[r²SCAN+rVV10] SiOCl2 [P-1]: electron density of states mass = 0.54 m_e, effective density of conduction states at 300 K = 1e+19 per cm³, distance to the next conduction band = 0.63 eV, hole mass = 5.5 m_e, hole density of states mass = 8.1 m_e, effective density of valence states at 300 K = 5.8e+20 per cm³
[DFT (r2SCAN)] LiBaYO3 [Cmcm, No. 63]: electron density of states mass = 0.67 m_e, effective density of conduction states at 300 K = 1.4e+19 per cm³, distance to the next conduction band = 0.70 eV, hole mass = 2.5 m_e, hole density of states mass = 3.8 m_e, effective density of valence states at 300 K = 1.9e+20 per cm³
[r²SCAN+rVV10] CeCdI6 [P-31m, No. 162]: electron density of states mass = 31 m_e, effective density of conduction states at 300 K = 4.4e+21 per cm³, distance to the next conduction band = 0.11 eV, hole mass = 1.3 m_e, hole density of states mass = 2.0 m_e, effective density of valence states at 300 K = 6.9e+19 per cm³
[r²SCAN+rVV10] Ba4AsPO [Cmcm]: electron density of states mass = 0.33 m_e, effective density of conduction states at 300 K = 4.8e+18 per cm³, distance to the next conduction band = 0.54 eV, hole mass = 0.49 m_e, hole density of states mass = 1.0 m_e, effective density of valence states at 300 K = 2.7e+19 per cm³
[r²SCAN+rVV10] C20H22F4I2N4O2 [P-1, No. 2]: electron density of states mass = 3.2 m_e, effective density of conduction states at 300 K = 1.4e+20 per cm³, distance to the next conduction band = 0.01 eV, hole mass = 7.8 m_e, hole density of states mass = 5.4 m_e, effective density of valence states at 300 K = 3.2e+20 per cm³
[DFT (r2SCAN)] Na5P3O10 (sodium tripolyphosphate) [C2/c, No. 15]: electron density of states mass = 0.53 m_e, effective density of conduction states at 300 K = 9.8e+18 per cm³, distance to the next conduction band = 0.28 eV, hole mass = 22 m_e, hole density of states mass = 14 m_e, effective density of valence states at 300 K = 1.4e+21 per cm³
[r²SCAN+rVV10] C11H8Br3HgN3O [C2/m]: electron density of states mass = 3.4 m_e, effective density of conduction states at 300 K = 1.6e+20 per cm³, distance to the next conduction band = 0.01 eV, hole mass = 6.2 m_e, hole density of states mass = 7.0 m_e, effective density of valence states at 300 K = 4.7e+20 per cm³
[r²SCAN+rVV10] CsNaIrCl6 [P312, No. 149]: electron density of states mass = 11 m_e, effective density of conduction states at 300 K = 9.4e+20 per cm³, distance to the next conduction band of its spin = 2.24 eV, hole mass = 9.9 m_e, hole density of states mass = 9.9 m_e, effective density of valence states at 300 K = 7.9e+20 per cm³
[r²SCAN+U] Sr2YMn2GaO7 [Ima2, No. 46]: electron density of states mass = 0.68 m_e, effective density of conduction states at 300 K = 1.4e+19 per cm³, distance to the next conduction band of its spin = 0.00 eV, hole mass = 4.0 m_e, hole density of states mass = 11 m_e, effective density of valence states at 300 K = 9.4e+20 per cm³
[r²SCAN+rVV10] Tl3Pb2NpSe6 [C2/m, No. 12]: electron density of states mass = 2.4 m_e, effective density of conduction states at 300 K = 9.5e+19 per cm³, distance to the next conduction band of its spin = 0.06 eV, hole mass = 1.5 m_e, hole density of states mass = 3.4 m_e, effective density of valence states at 300 K = 1.6e+20 per cm³
[DFT (r2SCAN)] La3RhO6 [R-3, No. 148]: electron density of states mass = 16 m_e, effective density of conduction states at 300 K = 1.6e+21 per cm³, distance to the next conduction band = 0.00 eV, hole mass = 10 m_e, hole density of states mass = 11 m_e, effective density of valence states at 300 K = 9.1e+20 per cm³
[r²SCAN+U] Sc2V3O8 [P-1, No. 2]: electron density of states mass = 14 m_e, effective density of conduction states at 300 K = 1.4e+21 per cm³, distance to the next conduction band of its spin = 0.09 eV, hole mass = 9.2 m_e, hole density of states mass = 8.3 m_e, effective density of valence states at 300 K = 6e+20 per cm³